First-principles data

crystal  space group  system  theory  result
gallium aluminum oxide GaAlO₃  -  ultrathin sheet  DFT-PBEsol  a 2.974 Å; vertical distance between the top and bottom atoms 4.418 Å
indium gallium aluminum nitride InGaAlN₃  Imm2, No. 44  -  DFT-PBEsol  a 3.255 Å; cell parameter along the b axis 3.258 Å; lattice constant c 13.90 Å
Mg4ZnO5  C2/m  Li substituting for Mg (site 2 of 2), 8.33% Li  DFT-PBEsol  a 9.890 Å; cell parameter along the b axis 2.978 Å; lattice constant c 7.308 Å; doped-site bond distance d_avg, averaged over the 6 nearest neighbours 2.155 Å; relative change in mean atomic volume -0.678 %
Nb3AsP2  Cm  -  DFT-PBEsol  a 11.86 Å; cell parameter along the b axis 3.356 Å; lattice constant c 10.09 Å; crystal density 7.162 g/cm3; average distance from each atom to its closest neighbor 2.528 Å; lattice angle β of the conventional cell 106.4 °